DFT results

* NiPtGe2 (P4mm): PET-OMat-S (machine-learned potential) mean atomic volume 15.0 Å3/atom
* Ti2SrBaO6 (Cm), V_{Ti}[0] (site 1 of 2), 30 atoms/cell: GGA-PBEsol total magnetic moment per cell 4 μB, largest atomic spin magnetic moment 0.582 μB
* ZrN (P63/mmc): GGA-PBEsol density of states N(E) averaged over approximately EF ± 0.4 eV 0.272 states/eV per atom
* AlGa2As3 (Imm2): r²SCAN mean atomic volume 22.8 Å3/atom
* Sb2Se2Te (R3m), 2D sheet, 3 ML: LDA (remark: doubtful) E_vac − E_CBM 5.34 eV
* Co4Fe3MnP4 (Pm): GGA-PBEsol density of states N(E) averaged over approximately EF ± 0.4 eV 0.659 states/eV per atom, spin polarisation in the vicinity of the Fermi level -42.07 %, largest atomic spin magnetic moment 2.515 μB, energy of mixing ΔE_mix (reference states: MnCoP and FeCoP, both in space group Pnma) 2.641 meV per atom
* Al2CuAg (P4mm), (110) surface, film thickness 4.0 Å: PET-OMat-S (machine-learned potential) E_surf 1.01 J/m²
* CaKCO3F (P-6m2), (11-20) surface, film thickness 7.7 Å: LDA calculated Eg (direct) 3.981 eV
* BiIn, film, in (100) orientation,, around 12 Å in thickness: GGA-PBE (remark: doubtful) density of states N(E) averaged over approximately EF ± 0.2 eV 0.505 states/eV per atom
* PtSiS (P213), (001) surface, 5.8 Å film: vdW-DF-cx VBM depth below vacuum 5.67 eV
* ordered Si0.5Ge0.25Sn0.25 (P-6m2), Bi_{Sn}, substituted fraction x = 1/8: PET-MAD-S 1.6 (machine-learned potential) substitution energy E_sub 0.83 eV
* Heusler GaPd2Li, (110) surface, film thickness 4.2 Å: LDA (remark: doubtful: it includes the strain energy of another functional's geometry) E_surf 1.47 J/m²
* Al5BN4P2 (P3m1), neutral B interstitial, 36-atom cell, from the pure elements: LDA ΔEf 0.70 eV
* Ga2LiNaTe4 (I-4), (100) surface, film thickness 10.1 Å: HSE06@PBE VBM depth below vacuum 5.72 eV
* GaIn2Sb3 (P3m1), Ga_{In}[0] (site 2 of 2), +2% biaxial strain in the (0001) plane (cubic {111}), 24-atom supercell, referenced to the pure elements: GGA-PBEsol ΔEf 0.02 eV
* Zn8Se2Te5S (Pm): PET-MAD-S 1.6 (machine-learned potential) formation energy from the elements -0.68 eV per atom